HSE06 on r2SCAN geometries run on amorphous InGaZnO₄ quenched at 3 K/ps, O atom (bonded to 2 Ga and 2 Zn; 3.39 Å from the defect) at an O vacancy holding one H (charge +1; as H on metal; the missing O was bonded to 2 In and 1 Ga; nearest metals Ga at 1.8 Å, In at 2.0 Å, In at 2.4 Å, Zn at 3.2 Å and Zn at 3.3 Å) (remark: such values missed their lab check; a learned potential made the glass) finished: NQCC C_Q for ¹⁷O = 3.34 MHz